Computed values

When FeSbAs (Pmn2_1) ((001)-plane biaxial strain: +1%) is calculated with DFT (LDA), the lowest optical phonon at the zone centre (negative if imaginary) is 94.26 cm⁻¹.